Calculated properties

PBEsol run on orthorhombic Cd6S3SeTe2 (#25) finished: ρ_calc = 5.406 g/cm³, mean distance to the closest neighbouring atom = 2.605 Å, lattice constant a = 4.326 Å, b lattice parameter = 4.327 Å, c-axis lattice parameter = 18.13 Å, average of the 4 shortest interatomic distances from the Cd site = 2.642 Å
PBE run on CdFeTe2 (P-4m2) finished: ρ_calc = 5.587 g/cm³, mean distance to the closest neighbouring atom = 2.679 Å, lattice constant a = 4.468 Å, c-axis lattice parameter = 6.306 Å, average of the 4 shortest interatomic distances from the Fe site = 2.617 Å
PBE run on cubic FeYTe3 (#221) finished: ρ_calc = 6.379 g/cm³, mean distance to the closest neighbouring atom = 2.793 Å, lattice constant a = 5.159 Å, average of the 12 shortest interatomic distances from the Y site = 3.648 Å
PBE+D3(BJ) run on AuGaS2 (P-6m2) finished: ρ_calc = 5.934 g/cm³, mean distance to the closest neighbouring atom = 2.357 Å, lattice constant a = 3.820 Å, c-axis lattice parameter = 14.65 Å, average of the 4 shortest interatomic distances from the Au site = 2.456 Å
rev-vdW-DF2 run on Ge2SbInTe5 (P3m1) finished: ρ_calc = 6.356 g/cm³, mean distance to the closest neighbouring atom = 2.968 Å, lattice constant a = 4.271 Å, c-axis lattice parameter = 16.86 Å, average of the 6 shortest interatomic distances from the In site = 3.028 Å; vs experimental value: Ge2SbInTe5 (trigonal, P-3m1): density 6.4356 g/cm³ (X-ray density from lattice parameters)
rev-vdW-DF2 run on bunsenite (nickel monoxide), +1.5% biaxial strain in the (001) plane (remark: not the ground state) finished: ρ_calc = 6.822 g/cm³, mean distance to the closest neighbouring atom = 2.047 Å, minimum first-shell distance around Ni = 2.047 Å, longest Ni bond length in the first coordination shell = 2.107 Å, strain perpendicular to the (001) plane = -1.393 %; vs experimental value: unstrained NiO (Fm-3m): density 6.72 g/cm³ (298 K)
PBE run on TaGe (P63/mmc) finished: ρ_calc = 9.474 g/cm³, mean distance to the closest neighbouring atom = 2.556 Å, lattice constant a = 4.480 Å, c-axis lattice parameter = 5.113 Å, average of the 4 shortest interatomic distances from the Ta site = 2.572 Å
r2SCAN run on monoclinic lutetium pyrosilicate (#11) finished: ρ_calc = 6.364 g/cm³, mean distance to the closest neighbouring atom = 1.715 Å, lattice constant a = 5.005 Å, b lattice parameter = 7.900 Å, c-axis lattice parameter = 7.255 Å, lattice angle β of the conventional cell = 109.5 °; vs experimental value: Lu2Si2O7 (thortveitite type, monoclinic, C2/m): density 6.23 g/cm³
PBE run on Cd2HgS2Se (P3m1) finished: ρ_calc = 5.700 g/cm³, mean distance to the closest neighbouring atom = 2.591 Å, lattice constant a = 4.276 Å, c-axis lattice parameter = 10.46 Å, average of the 4 shortest interatomic distances from the Hg site = 2.632 Å
PBEsol run on monoclinic MnIrS4 (#14) finished: ρ_calc = 7.539 g/cm³, mean distance to the closest neighbouring atom = 2.233 Å, lattice constant a = 5.491 Å, b lattice parameter = 5.486 Å, c-axis lattice parameter = 5.489 Å, lattice angle β of the conventional cell = 90.36 °
PBEsol run on trigonal CuNiPt (#156) finished: ρ_calc = 13.96 g/cm³, mean distance to the closest neighbouring atom = 2.517 Å, lattice constant a = 2.641 Å, c-axis lattice parameter = 6.244 Å, average of the 12 shortest interatomic distances from the Pt site = 2.640 Å
PBE+D3(BJ) run on rhombohedral AlInPCl (#160) finished: ρ_calc = 3.797 g/cm³, mean distance to the closest neighbouring atom = 2.573 Å, lattice constant a = 3.627 Å, c-axis lattice parameter = 23.98 Å, average of the 3 shortest interatomic distances from the In site = 2.904 Å
r2SCAN run on trigonal Cd3SeTe2 (#164) finished: ρ_calc = 7.034 g/cm³, mean distance to the closest neighbouring atom = 2.957 Å, lattice constant a = 4.197 Å, c-axis lattice parameter = 10.39 Å, average of the 6 shortest interatomic distances from the Cd site = 2.980 Å
PBE+D3(BJ) run on rhombohedral ReNbS2Se2 (#160) finished: ρ_calc = 7.476 g/cm³, mean distance to the closest neighbouring atom = 2.468 Å, lattice constant a = 3.318 Å, c-axis lattice parameter = 35.02 Å, average of the 6 shortest interatomic distances from the Nb site = 2.518 Å
PBE run on cubic Si5C3 (#215), +1.5% biaxial strain in the (001) plane finished: ρ_calc = 2.821 g/cm³, mean distance to the closest neighbouring atom = 2.011 Å, minimum first-shell distance around C = 1.982 Å, longest C bond length in the first coordination shell = 1.988 Å, strain perpendicular to the (001) plane = -1.075 %
PBE run on orthorhombic Sn8AgPd (#21) finished: ρ_calc = 7.549 g/cm³, mean distance to the closest neighbouring atom = 2.839 Å, lattice constant a = 6.617 Å, b lattice parameter = 11.85 Å, c-axis lattice parameter = 6.529 Å, average of the 8 shortest interatomic distances from the Ag site = 2.931 Å
PBE run on tetragonal Y2SrSi2 (#99) finished: ρ_calc = 2.897 g/cm³, mean distance to the closest neighbouring atom = 2.867 Å, lattice constant a = 5.187 Å, c-axis lattice parameter = 6.850 Å, average of the 4 shortest interatomic distances from the Y site = 2.874 Å
PBEsol run on Co6ZrNiGe5 (P-6m2) finished: ρ_calc = 8.796 g/cm³, mean distance to the closest neighbouring atom = 2.421 Å, lattice constant a = 4.923 Å, c-axis lattice parameter = 7.796 Å, average of the 6 shortest interatomic distances from the Ni site = 2.439 Å
PBEsol run on rhombohedral ordered Hf0.5Zr0.5O2 (#166) finished: ρ_calc = 8.638 g/cm³, mean distance to the closest neighbouring atom = 2.176 Å, lattice constant a = 3.567 Å, c-axis lattice parameter = 17.47 Å, average of the 8 shortest interatomic distances from the Zr site = 2.191 Å
PBE+D3(BJ) run on hexagonal MoWP2Br2 (#187) finished: ρ_calc = 7.879 g/cm³, mean distance to the closest neighbouring atom = 2.541 Å, lattice constant a = 3.155 Å, c-axis lattice parameter = 12.26 Å, average of the 3 shortest interatomic distances from the Br site = 2.646 Å
PBEsol run on cubic Ni6FePt (#225) finished: ρ_calc = 11.19 g/cm³, mean distance to the closest neighbouring atom = 2.511 Å, lattice constant a = 7.101 Å, average of the 12 shortest interatomic distances from the Pt site = 2.511 Å
PBE run on orthorhombic NiPt2Co (#25) finished: ρ_calc = 15.59 g/cm³, mean distance to the closest neighbouring atom = 2.543 Å, lattice constant a = 2.692 Å, b lattice parameter = 3.745 Å, c-axis lattice parameter = 5.364 Å, average of the 12 shortest interatomic distances from the Pt site = 2.700 Å
r2SCAN run on RbInTe2 (I4/mcm) finished: ρ_calc = 5.049 g/cm³, mean distance to the closest neighbouring atom = 3.060 Å, lattice constant a = 8.963 Å, c-axis lattice parameter = 7.459 Å, average of the 10 shortest interatomic distances from the Rb site = 3.801 Å
PBE run on monoclinic Mg2ScKF8 (#8) finished: ρ_calc = 2.893 g/cm³, mean distance to the closest neighbouring atom = 2.025 Å, lattice constant a = 15.23 Å, b lattice parameter = 3.834 Å, c-axis lattice parameter = 5.600 Å, lattice angle β of the conventional cell = 92.65 °